Computed values

[transition-state theory on r2SCAN+rVV10 (no better than guessing on published processes)] bare W(110) vs. amorphous Si₃N₄ (4.3 nm⁻² NH₂, 4.3 nm⁻² NH), initial uptake of tetrakis(tert-butoxo)hafnium after the inhibitor acetylacetone (enol) (100 Pa; a full layer wherever it stays), 10 Pa precursor partial pressure (remark: this method missed its lab check on sticking probabilities; first steps on ideal surfaces, not a film's selectivity; one patch of a glass that a learned potential made; the slab has a lower form; this approach missed its lab check on selectivity; uptake on W(110) may be too high): lg of the substrate-to-substrate uptake rate ratio, W(110) divided by Si₃N₄, T = 150 °C = -31.4, lg of the substrate-to-substrate uptake rate ratio, W(110) divided by Si₃N₄, T = 250 °C = -26.3, lg of the substrate-to-substrate uptake rate ratio, W(110) divided by Si₃N₄, T = 350 °C = -22.1